[rev-vdW-DF2//r2SCAN+rVV10] (2×1)-reconstructed Si(100) surface with each dimer atom capped by a single H, etch step (*Si)2(*SiH)Si(CH3) + HCl(g) → (*Si)2SiCl(CH3) + *SiH2 (HCl breaking the Si-Si dimer bond), 1.18 nm² cell (remark: r2SCAN+rVV10 missed its lab check on barriers): reaction barrier measured from the adsorbed initial state = 1.12 eV, relative TS energy (separated reactants = 0) = 0.96 eV, energy barrier for the reverse reaction = 1.59 eV, ΔE‡_overall (maximum of E_j − E_i with state j after state i) = 1.12 eV
[rev-vdW-DF2//r2SCAN+rVV10] amorphous SiO2 with 4.1 OH/nm², reaction C5H13O2Si* + H* → C3H8 + C2H6O2Si* at a full inhibitor layer of trimethoxy(propyl)silane (bound by Si(nPr)(OMe)3 + H* → SiC5H13O2* + CH4O; 2.8 per nm²), 1.45 nm² cell (remark: r2SCAN+rVV10 missed its lab check on layers' densities and losses; a higher saddle may lie on the way; one patch of a glass that a learned potential made; the slab has a lower form): activation barrier = 2.54 eV